Compound & Symmetry & Method & Mean density of states in a window of roughly ±0.2 eV centred on E$_{F}$ [states/eV per atom] & Spin polarization near the Fermi level [%] & Polycrystalline shear modulus in the Voigt-Reuss-Hill approximation [GPa] & Young's modulus (Voigt–Reuss–Hill average) [GPa] & Elastic stiffness constant C$_{11}$ [GPa] & Elastic stiffness constant C$_{12}$ [GPa] \\
\hline
Ru-Co compound Ru$_{5}$Co$_{2}$ & R$\bar{3}$m & DFT (PBEsol) & 1.181 & -15.90 & 169.3 & 427.3 & 578.6 & 193.2 \\